Formula & Symmetry & Case & Functional & Result \\
\hline
wurtzite gallium nitride & P63mc, No. 186 & complex of a germanium dopant on a gallium site and a nitrogen monovacancy, q = +1, S = 1/2, approximately C_3v symmetry & HSE06 & total spin population on the Ga atoms 0.32 electrons; total spin population on the Ge atoms 0.30 electrons; total spin population on the N atoms 0.37 electrons \\
monoclinic gallium oxide & - & complex of a lithium dopant on a gallium site and a nitrogen dopant on an oxygen site, 0 charge state, total spin 1/2, 3-coordinate O site (average O–Ga distance 1.91 Å) and 6-coordinate Ga site (average Ga–O distance 2.00 Å), approximate point group C1 & PBEsol on HSE06 geometries & total spin population on the Ga atoms 0.01 electrons; total spin population on the Li atoms 0.01 electrons; total spin population on the N atoms 0.66 electrons; total spin population on the O atoms 0.33 electrons \\